| compound | case | method | remark | result |
|---|---|---|---|---|
| La2O3(0001) (hexagonal, hydroxylated, 10.0 OH/nm²) | band of the bend of OH bonded to three La (the 3rd highest in wavenumber of 4 such; 2 modes per cell) at the reacting site before the step O-H* + HfCl4 → O-HfCl3* + HCl, 1.2 nm² cell | r2SCAN+rVV10 | such values missed their lab check in r2SCAN+rVV10; one of several forms of this termination | harmonic wavenumber of the band's lowest mode 550 cm-1; harmonic wavenumber of the band's highest mode 582 cm-1 |
| (0001) surface of GaN with three quarters of the outermost gallium atoms bonded to NH2 and the remainder to NH3 | band of the Ga-N stretch of NH2 bonded to Ga (mixed with the torsion of NH2 bonded to Ga; 11 modes per cell), 1.0 nm² cell | r2SCAN+rVV10 | the slab has an unscreened polarization field | harmonic wavenumber of the band's lowest mode 525 cm-1; harmonic wavenumber of the band's highest mode 587 cm-1; harmonic wavenumber (as seen by a field normal to the surface) 587 cm-1; harmonic wavenumber (as seen by a field parallel to the surface) 535 cm-1 |
| Mo(110) (clean) | band of the in-plane vibration of H bonded to three Mo (mixed with the up-and-down vibration of H bonded to three Mo; the 3rd highest in wavenumber of 3 such; 2 modes per cell) at the reacting site before the step SiH2* → SiH* + H* (earlier: SiH4 dissociates at its bond to H, then the fragment gives H to the face), 1.1 nm² cell | r2SCAN+rVV10 | such values missed their lab check in r2SCAN+rVV10 | harmonic wavenumber of the band's lowest mode 784 cm-1; harmonic wavenumber of the band's highest mode 807 cm-1 |
| (101) surface of α-cristobalite SiO2 with 4.9 Q³ silanols/nm² | band of the skeletal bend at C bonded to three C and Hf (mixed with the C-C stretch of CH3 bonded to C; the higher in wavenumber of 2 such; 2 modes per cell) at the reacting site after the step O-H* + Hf(MeCp)2Me(OMe) → O-Hf(MeCp)Me(OMe)* + MeCpH, 1.6 nm² cell | r2SCAN+rVV10 | such values missed their lab check in r2SCAN+rVV10; the product may have lower forms | harmonic wavenumber of the band's lowest mode 639 cm-1; harmonic wavenumber of the band's highest mode 645 cm-1 |
| NH2/NH-terminated β-Si3N4(0001) (6.0 NH2 nm⁻², 6.0 NH nm⁻²) | band of the antisymmetric Si-N stretch of NH bonded to two Si (2 modes per cell) at the reacting site after the step N-H* + HfI4 → N-HfI3* + HI, 1.5 nm² cell | r2SCAN+rVV10 | such values missed their lab check in r2SCAN+rVV10; the product may have lower forms | harmonic wavenumber of the band's lowest mode 934 cm-1; harmonic wavenumber of the band's highest mode 965 cm-1; harmonic wavenumber (as seen by a field normal to the surface) 944 cm-1; harmonic wavenumber (as seen by a field parallel to the surface) 954 cm-1 |
| otherwise H-passivated (110) surface of Si | band of the Ge-H stretch of GeH3 bonded to Si (4 modes per cell) at the reacting site after the step Ge2H6(g) → GeH3* + GeH3* (at two top atoms that face each other across a trough (bare Si and bare Si)), 1.3 nm² cell | r2SCAN+rVV10 | the product may have lower forms | harmonic wavenumber of the band's lowest mode 2120 cm-1; harmonic wavenumber of the band's highest mode 2155 cm-1; harmonic wavenumber (as seen by a field normal to the surface) 2129 cm-1; harmonic wavenumber (as seen by a field parallel to the surface) 2136 cm-1 |
| AlN(10-10), with one NH2 on each top Al and one H on each top N | band of the N-C stretch of CH2 bonded to C and N (mixed with the N-C stretch of CH3 bonded to N; 2 modes per cell) at the reacting site after the step N-H* + Hf(NEtMe)4 → N-Hf(NEtMe)3* + HNEtMe, 0.9 nm² cell | r2SCAN+rVV10 | noisy force constants; the product may have lower forms | harmonic wavenumber of the band's lowest mode 1144 cm-1; harmonic wavenumber of the band's highest mode 1168 cm-1; harmonic wavenumber (as seen by a field normal to the surface) 1163 cm-1; harmonic wavenumber (as seen by a field parallel to the surface) 1154 cm-1 |
| Al(111) (clean) | band of the antisymmetric Mo-F stretch of F bonded to Al and Mo (mixed with the motion of the slab's own bonds; 2 modes per cell) at the reacting site after the step MoF6 → MoF5* + F*, 1.1 nm² cell | r2SCAN+rVV10 | such values missed their lab check in r2SCAN+rVV10; the product may have lower forms; less sure, as it couples to atoms that were held | harmonic wavenumber of the band's lowest mode 338 cm-1; harmonic wavenumber of the band's highest mode 352 cm-1 |
| hydroxyl-terminated monoclinic HfO2(-111) with 2.3 terminal and 2.3 bridged OH per nm² | band of the bend of OH bonded to two Hf (the lower in wavenumber of 2 such; 3 modes per cell) at the reacting site before the step O-H* + TiCl4 → O-TiCl3* + HCl, 1.3 nm² cell | r2SCAN+rVV10 | such values missed their lab check in r2SCAN+rVV10 | harmonic wavenumber of the band's lowest mode 923 cm-1; harmonic wavenumber of the band's highest mode 944 cm-1 |
| Ir(111) surface with a (2×2) overlayer of O in fcc hollows at 0.25 ML coverage | band of the skeletal bend at CH bonded to two C and Ir (the 4th highest in wavenumber of 4 such; 2 modes per cell) at the reacting site after the step RuCp2 → Ru(C5H5)* + C5H5*, 1.0 nm² cell | r2SCAN+rVV10 | such values missed their lab check in r2SCAN+rVV10; the product may have lower forms | harmonic wavenumber of the band's lowest mode 403 cm-1; harmonic wavenumber of the band's highest mode 415 cm-1 |
| hydroxylated α-Al2O3(0001) slab bearing 15.3 bridging OH per square nanometer of surface | band of the O-H stretch of hydrogen-bonded OH bonded to two Al and Hf (2 modes per cell) at the reacting site after the step O-H* + HfBr4 → O-HfBr3* + HBr, 1.4 nm² cell | r2SCAN+rVV10 | such values missed their lab check in r2SCAN+rVV10; the product may have lower forms | harmonic wavenumber of the band's lowest mode 3354 cm-1; harmonic wavenumber of the band's highest mode 3389 cm-1; harmonic wavenumber (as seen by a field normal to the surface) 3374 cm-1; harmonic wavenumber (as seen by a field parallel to the surface) 3369 cm-1 |
| W(110) (clean) | band of the antisymmetric W-O stretch of O bonded to three W (2 modes per cell) at the reacting site after the step MoO2Cl2 → MoOCl2* + O*, 1.1 nm² cell | r2SCAN+rVV10 | such values missed their lab check in r2SCAN+rVV10; the product may have lower forms | harmonic wavenumber of the band's lowest mode 378 cm-1; harmonic wavenumber of the band's highest mode 398 cm-1 |